r2SCAN+rVV10 on rescaled rev-vdW-DF2 geometries predicts that substitutional Ru at the Ni site 0.2 Å below the Al/Ni-terminated NiAl(110) surface (remark: the same calculation in rev-vdW-DF2 missed its lab check on pure metals) has a substitution energy (Ru taken from solid Ru, Ni returned to ferromagnetic solid Ni) of 0.09 eV and a segregation energy (from the like site 4.2 Å deep, negative if this site is favored) of 0.19 eV.